indium aluminum oxide InAlO3 (R3c, No. 161) by HSE06@PBE → calculated band-gap energy 4.04 eV